First-principles data

* amorphous ternary oxide containing gallium and zinc in a mole ratio of 5 to 1, O atom (bonded to 3 Ga; 2.82 Å from the defect) at an O vacancy holding one H (charge -1; as H on metal; the missing O was bonded to 3 Ga; nearest metals Ga at 1.6 Å, Ga at 1.7 Å, Ga at 2.1 Å, Ga at 3.2 Å and Ga at 3.6 Å): r2SCAN (remark: such values missed their lab check; a learned potential made the glass; metals trap two of the electrons) NQCC C_Q for ¹⁷O 6.11 MHz, electric-field-gradient (EFG) asymmetry η 0.07
* amorphous In-Ga-Zn-O (In:Ga:Zn = 3:2:1), O atom (bonded to 3 In and 1 Zn; 3.25 Å from the defect) at an O vacancy (charge 0; the missing O was bonded to 1 In, 1 Ga and 1 Zn; nearest metals Zn at 1.6 Å, Ga at 1.6 Å, In at 2.2 Å, Ga at 3.2 Å and Ga at 3.7 Å): LAK on r²SCAN geometries (remark: such values missed their lab check; a learned potential made the glass; the sign means little, as η is near 1) NQCC C_Q for ¹⁷O -2.48 MHz
* amorphous ternary oxide containing indium and gallium in a mole ratio of 1 to 2, O atom (bonded to 2 Ga at 1.76 to 1.77 Å), quenched, defect-free, sample ID 7: r²SCAN with semicore states (remark: such values missed their lab check; a learned potential made the glass) NQCC C_Q for ¹⁷O -6.96 MHz
* amorphous In-Ga-Zn oxide (In:Ga:Zn = 2:1:1), O atom (bonded to 1 In and 3 Zn; 2.85 Å from the defect) at an O vacancy with one H 2.1 Å away (charge -1; as H on metal; the missing O was bonded to 2 In and 1 Ga; the metals nearest to the vacant site are Ga at 1.5 Å, In at 1.7 Å, In at 2.3 Å, Ga at 3.8 Å and In at 3.9 Å): HSE06 on r²SCAN geometries (remark: such values missed their lab check; a learned potential made the glass; metals trap two of the electrons, and in HSE06 such forms are almost never as stable as charge +1) NQCC C_Q for ¹⁷O 3.62 MHz
* amorphous ternary oxide containing indium and zinc in a mole ratio of 1 to 2, O atom (bonded to 2 In and 2 Zn at 1.99 to 2.51 Å), quenched, defect-free, sample ID 3: r²SCAN with semicore states (remark: such values missed their lab check; a learned potential made the glass) NQCC C_Q for ¹⁷O 3.34 MHz
* amorphous ternary oxide containing indium and zinc in a mole ratio of 5 to 1, O atom (bonded to 3 In and 1 Zn; 2.88 Å from the defect) at interstitial H (charge -1; as H on metal; nearest metals Zn at 1.7 Å, In at 2.0 Å, Zn at 2.5 Å, Zn at 3.2 Å and In at 3.3 Å): r2SCAN (remark: such values missed their lab check; a learned potential made the glass; usually not the lowest form at this charge) NQCC C_Q for ¹⁷O 2.20 MHz, electric-field-gradient (EFG) asymmetry η 0.63
* amorphous In-Zn oxide (In:Zn = 1:1), O atom (bonded to 4 In; 3.90 Å from the defect) at an O vacancy holding two H (charge +2; as one H on metal and a hydroxyl; the missing O was bonded to 3 In and 1 Zn; nearest metals Zn at 1.8 Å, In at 2.2 Å, In at 2.3 Å, In at 2.8 Å and In at 3.0 Å): r2SCAN (remark: such values missed their lab check; a learned potential made the glass; the sign means little, as η is near 1) NQCC C_Q for ¹⁷O 1.68 MHz, electric-field-gradient (EFG) asymmetry η 0.90
* amorphous ternary oxide containing indium and zinc in a mole ratio of 2 to 1, O atom (bonded to 3 In and 1 Zn; 3.99 Å from the defect) at an O vacancy (charge 0; the missing O was bonded to 3 In and 1 Zn; nearest metals Zn at 1.8 Å, In at 1.8 Å, In at 2.5 Å, In at 2.7 Å and Zn at 3.8 Å): LAK on r²SCAN geometries (remark: such values missed their lab check; a learned potential made the glass) NQCC C_Q for ¹⁷O 3.03 MHz
* amorphous In-Ga-Zn oxide (In:Ga:Zn = 2:1:2), O atom (bonded to 1 Ga and 3 Zn; 2.99 Å from the defect) at an O vacancy with one H 3.2 Å away (charge -1; as H on metal; the missing O was bonded to 1 In, 1 Ga and 2 Zn; the metals nearest to the vacant site are Ga at 1.5 Å, In at 1.9 Å, Zn at 2.2 Å, In at 3.0 Å and In at 3.6 Å): r2SCAN (remark: such values missed their lab check; a learned potential made the glass; metals trap two of the electrons, and in HSE06 such forms are almost never as stable as charge +1) NQCC C_Q for ¹⁷O -3.89 MHz, electric-field-gradient (EFG) asymmetry η 0.68
* amorphous In-Zn oxide (In:Zn = 1:5), O atom (of a hydroxyl; neighbours Zn at 1.99 Å (which has 5 O), Zn at 2.03 Å (4 O), Zn at 2.15 Å (5 O); H at 0.967 Å; 0.97 Å from the defect) at interstitial H (charge +1; as a hydroxyl; nearest metals Zn at 2.2 Å, Zn at 2.3 Å, Zn at 2.5 Å, Zn at 2.8 Å and Zn at 2.9 Å): HSE06 on r²SCAN geometries (remark: such values missed their lab check; a learned potential made the glass) NQCC C_Q for ¹⁷O -7.19 MHz, electric-field-gradient (EFG) asymmetry η 0.15
* amorphous In-Ga oxide (In:Ga = 1:1), O atom (bonded to 1 In and 2 Ga; 3.81 Å from the defect) at interstitial H (charge -1; as H on metal; nearest metals In at 1.7 Å, Ga at 2.7 Å, In at 2.8 Å, Ga at 2.8 Å and Ga at 3.4 Å): r2SCAN (remark: such values missed their lab check; a learned potential made the glass; usually not the lowest form at this charge) NQCC C_Q for ¹⁷O 5.26 MHz, electric-field-gradient (EFG) asymmetry η 0.68
* amorphous In-Ga oxide (In:Ga = 1:5), O atom (bonded to 1 In and 3 Ga; 3.01 Å from the defect) at interstitial H (charge +1; as a hydroxyl; nearest metals Ga at 2.3 Å, In at 2.6 Å, Ga at 2.7 Å, In at 2.9 Å and In at 2.9 Å): r2SCAN (remark: such values missed their lab check; a learned potential made the glass) NQCC C_Q for ¹⁷O 2.79 MHz, electric-field-gradient (EFG) asymmetry η 0.17